Simulation summary

DFT-r2SCAN gives Y<sub>2</sub>Pt<sub>3</sub>AgGe<sub>4</sub> (P-4m2) (remark: metallic, and in good metals electrons carry most of the heat) a Pugh's ductility index (B/G) of 4.09, a longitudinal wave velocity of 4.14 km s⁻¹, a speed of sound (transverse waves) of 1.78 km s⁻¹, a v<sub>m</sub> of 2.01 km s⁻¹, a θ<sub>Debye</sub> of 225 K and an amorphous limit of the lattice thermal conductivity of 0.61 W/(m·K).
DFT-r2SCAN predicts that SrPdCu (P-6m2) has a shear modulus of 25.4 GPa, a tensile modulus of 66.9 GPa, a Poisson's ratio ν of 0.32, a D<sub>calc</sub> of 6.30 g/cc, a bulk modulus (K) of 57.6 GPa and a universal elastic anisotropy (A<sub>U</sub>) of 0.24.
r²SCAN+rVV10 gives Y4AuTe2Se (P2/m) a density of states at the Fermi level of 0.56 per eV per atom.
DFT-HSE06 predicts that Rb<sub>2</sub>PdH<sub>4</sub> (P4<sub>2</sub>/mnm) has a calculated VBM–CBM gap of 4.33 eV.